At the DFT-PBEsol level, orthorhombic IrSi shows a bulk modulus of 237 GPa.
At the DFT-HSE06 level, AgPtHf [I4mm, No. 107] shows a density of states within about 0.2 eV of the Fermi level of 0.257 states/eV per atom, a mean Fermi velocity of 7.181 10⁵ m/s, a shear modulus (Hill average) of 68.02 GPa, a Young's modulus (Hill average) of 178.4 GPa, an elastic constant C11 of 221.8 GPa and an elastic constant C12 of 163.6 GPa.
At the DFT-r2SCAN level, CrHfSi2C4 [P3m1, No. 156] shows a net magnetic moment of 0.25 μB/atom.
According to AM05, Ag3O2 [R-3m] has a density of states within about 0.4 eV of the Fermi level of 0.556 states/eV per atom and a highest zone-centre vibration of the computed cell of 528.7 cm⁻¹.